DFT results

Formula	Symmetry	System	Theory	Remark	Result
tetragonal Mo8Ru	I4/mmm	neutral vacant Mo site (VMo) (next to 8 Mo), 27-site supercell, μ_Ru at the Ru-rich limit	PET-OMat-S (machine-learned potential)	-	energy of formation 2.64 eV
tetragonal CdHg6ZnS8	P-42m	neutral vacant S site (VS) (next to 3 Hg and 1 Zn), vs. pure elements, 32 atoms/cell	HSE06	doubtful: it includes the strain energy of another functional's geometry	energy of formation 1.83 eV
orthorhombic ZnCd3Se4	Amm2	-	PET-MAD-S 1.6 (machine-learned potential)	-	heat of formation -0.73 eV atom⁻¹
NbNi3	-	slab cut parallel to the (001) plane, approximately 14 Å thick	SOGGA	-	mean density of states in a window of roughly ±0.2 eV centred on EF 0.663 states/eV per atom
tetragonal Rb2NiBr5	I4mm	(100) face, film thickness 14.9 Å	HSE06	-	largest on-site spin moment 1.166 μ_B
tetragonal Sc3CoAu2	P4/mmm	Zr on the Sc site (ZrSc) (13-fold site), 1 in every 12 substituted	r2SCAN	-	lattice parameter along the a axis 3.275 Å; lattice parameter c 10.19 Å; average of the 13 shortest interatomic distances from the doping site 2.986 Å; atomic volume change ΔΩ/Ω0 0.467 %
tetragonal PtNi2Al3	P4/mmm	Pb on the Al site (PbAl) (14-fold site), 1 in every 12 substituted	LDA	doubtful: it includes the strain energy of another functional's geometry	substitution energy E_sub 2.70 eV
FeCo4Pt	-	slab cut parallel to the (10-10) plane, thickness of about 10 Å, with substitution of the outermost Co by Pd	HSE06	-	magnetization M 1.55 μ_B/atom